At the r²SCAN+rVV10 level, a C atom (in C12H29N3Ta; bonded to N and 3 C) of the adsorbed product of the step O-H* + Ta(NtBu)(NEt2)3 → O-Ta(NtBu)(NEt2)2* + HNEt2 on amorphous HfO2 surface with OH at an areal density of 6.7 nm⁻² (surface concentration Γ = 0.84 nm⁻²) (remark: one small patch, and a learned potential made the glass; the product may have lower forms) shows a d(C–N) of 1.44 Å, a smallest bond length d(C–C) of 1.53 Å, a max. C-C bond distance of 1.54 Å and a height z (z = 0 at the top heavy atom of the adsorbate-free surface) of 0.3 Å. At the r²SCAN+rVV10 level, a C atom (bonded to N and 3 C) of intact adsorbed Ta(NtBu)(NEt2)3 on amorphous Al2O3 surface with OH at an areal density of 7.2 nm⁻² (surface concentration Γ = 0.45 nm⁻²) (remark: one small patch, and a learned potential made the glass; the surface is metastable, as it has a lower form; at best metastable, as a reacted form is lower) shows a d(C–N) of 1.46 Å, a smallest bond length d(C–C) of 1.53 Å, a max. C-C bond distance of 1.54 Å and a height z (z = 0 at the top heavy atom of the adsorbate-free surface) of 2.3 Å.